Crystal  Space group  Case  Theory  Remark  ΔE_sub [eV]
Nb₃B₂  P4/mbm, #127  Mo_{Nb} center (6-fold site), sublattice concentration 1/18  optB88-vdW  doubtful: it includes the strain energy of another functional's geometry  0.40
Ta₂HfV₂C₅  R3m, #160  Si_{C} center (next to 3 Hf and 3 Ta), sublattice concentration 1/20  r²SCAN+SOC  -  4.49
HfCu₂Rb₂Te₄  C222, #21  Se_{Te} center, sublattice concentration 1/16  DFT-r2SCAN  -  -0.55
Ba3Hf2InO9  P-3m1  Sr substituting for Ba (site 1 of 2), 1 in 6  DFT-HSE06  doubtful: it includes the strain energy of another functional's geometry  0.24
Al₃Y₂Si₂  C2/m, #12  Ta_{Y} center, sublattice concentration 1/8  mBEEF  doubtful: it includes the strain energy of another functional's geometry  2.26
FeYGe  I4/mmm, #139  Sn_{Ge} center, sublattice concentration 1/10  MACE-MPA-0 (machine-learned potential)  -  0.88
InGaAl4As6  Pm  Zn substituting for Al (site 2 of 4), 1 in 16  DFT-HSE06  doubtful: it includes the strain energy of another functional's geometry  1.49
YAlCO  P63mc  As substituting for C, 1 in 8  DFT-HSE06  -  0.51
YSiO  R3̄m, #166  As_{Si} center, sublattice concentration 1/14  DFT-HSE06  doubtful: it includes the strain energy of another functional's geometry  0.46
AlFe₈Ti₃  P3m1, #156  Ta_{Ti} center (next to 1 Al, 12 Fe and 3 Ti), sublattice concentration 1/9  DFT-HSE06  doubtful: it includes the strain energy of another functional's geometry  0.58
Co₃Fe₂  I4/mmm, #139  Cu_{Co} center (8-fold site), sublattice concentration 1/15  MACE-MPA-0 (machine-learned potential)  -  0.83
ordered Mg₀.₇₅Zn₀.₂₅Cu₂  Cm, #8  Pt_{Cu} center (site 3 of 4), sublattice concentration 1/24  r²SCAN-L  doubtful: it includes the strain energy of another functional's geometry  -1.04
SnSrO₃  Imma, #74  Ca_{Sr} center, sublattice concentration 1/6  DFT-HSE06  doubtful: it includes the strain energy of another functional's geometry  0.09
SnPt₂Ca₂  C2/m, #12  As_{Sn} center, sublattice concentration 1/6  DFT-r2SCAN  -  -0.29
La4NS3Cl3  P63mc  As substituting for N, 1 in 4  DFT-r2SCAN  doubtful  3.62
ReVMo₂S₈  Cm, #8  Sb_{S} center (site 6 of 8), sublattice concentration 1/16  r²SCAN+D3(BJ)  -  0.69
Sn₃Pd₄LaBa₂  C222, #21  Cs_{Ba} center, sublattice concentration 1/6  DFT-r2SCAN  -  1.89
stannite HgCu₂SiTe₄  -  Mo_{Cu} center, sublattice concentration 1/8  DFT-PBEsol  doubtful  2.81
ordered Cd₀.₆Hg₀.₄Te  Cm, #8  As_{Te} center (site 2 of 5), sublattice concentration 1/15  DFT-r2SCAN  doubtful  1.31
TlBr2I  P63/mmc  Cl substituting for I, 1 in 8  DFT-r2SCAN  -  0.34
ordered Sc₁.₅In₀.₅N  P6₃/mmc, #194  C_{N} center, sublattice concentration 1/12  DFT-HSE06  -  2.39
TiCrIr6  P-6m2  Fe substituting for Ir (site 2 of 2), 1 in 18  DFT-HSE06  doubtful  -1.14
Sn₄NbS₈Se₂  P3̄m1, #164  Pb_{Sn} center (next to 3 S and 3 Se), sublattice concentration 1/16  r²SCAN+D3(BJ)  -  1.29
Ca2RuZn3  R-3m  Sr substituting for Ca, 1 in 8  DFT-r2SCAN  -  0.57